Calculated properties

1. TlAsTe2 (R-3m): r2SCAN+rVV10 theoretical smallest direct gap 0.47 eV
2. Ra₂SrMoO₆ (R-3): DFT-HSE06 theoretical smallest direct gap 3.61 eV, D_calc 7.51 g/cm^3, E_compound − E_competing phases -48 meV/atom
3. Li₃PS₄ (I-42m): DFT-HSE06 theoretical smallest direct gap 4.04 eV
4. CaIn₂S₄ (P-3m1): DFT-HSE06 theoretical smallest direct gap 1.58 eV [expt.: CaIn2S4 (Fd-3m): optical gap 2.03 eV (powder, direct, hydrothermal microspheres, UV-Vis DRS Tauc plot)]
5. CsMg₄Sb₂P (P4/mmm): DFT-HSE06 theoretical smallest direct gap 1.35 eV
6. MoTeO₆ (R-3): DFT-HSE06 theoretical smallest direct gap 3.39 eV
7. BeSiN₂ (Pmc2₁): DFT-HSE06 theoretical smallest direct gap 7.02 eV, D_calc 3.28 g/cm^3, E_compound − E_competing phases -137 meV/atom [expt.: BeSiN2 (wurtzite, P63mc): density 3.24 g/cm³ (X-ray density)]
8. Ba₃SrTa₂O₉ (P-3m1): DFT-HSE06 theoretical smallest direct gap 5.06 eV
9. Rb₂HfF₆ (Fm-3m): DFT-HSE06 theoretical smallest direct gap 9.35 eV
10. Rb2CeI6 (P-3m1): DFT-HSE06 theoretical smallest direct gap 1.76 eV
11. Li₂SiO₃ (Cmc2₁): r2SCAN0 theoretical smallest direct gap 8.82 eV, D_calc 2.60 g/cm^3, E_compound − E_competing phases -41 meV/atom [expt.: density 2.52 g/cm³]
12. CaO2 (P63/mmc): DFT-HSE06 theoretical smallest direct gap 4.12 eV
13. K₂ThCl₆ (I4/m): DFT-HSE06 theoretical smallest direct gap 6.64 eV
14. Hf₂TiO₆ (P2₁/c), nonmagnetic calculation: DFT-HSE06 theoretical smallest direct gap 4.30 eV, D_calc 8.46 g/cm^3
15. Pb₂CdO₂Br₂ (Cmc2₁): DFT-HSE06 theoretical smallest direct gap 3.50 eV
16. Fe₄Se₅ (P4/n): DFT-r2SCAN theoretical smallest direct gap 1.00 eV